| Crystal | Symmetry | Method | Depth of the other spin channel's band edge below the valence band maximum [eV] | Absolute difference between majority- and minority-spin CBM energies [eV] |
|---|---|---|---|---|
| NpNaRbBr6 | P-31c, trigonal | r2SCAN+U | 0.24 | 0.80 |
| CsSrNpBr6 | P-31c | r2SCAN+U | 1.60 | 0.85 |
| C32H28Cl4CuN6O2 | P-1, triclinic | r2SCAN+rVV10 | 0.22 | 1.95 |
| FeV3Sb2P6O24 | P1, triclinic | r2SCAN+U | 0.18 | 0.36 |
| C12H12CuN10O6 | P-1 | r2SCAN+rVV10 | 0.00 | 1.61 |
| U2CeCs2Se6 | C2/m, monoclinic | r2SCAN+rVV10 | 1.82 | 1.03 |
| Cr2O5 | P212121, orthorhombic | r2SCAN+U | 1.06 | 1.10 |
| CrMn2CuO6 | P1, triclinic | r2SCAN+U | 1.30 | 1.91 |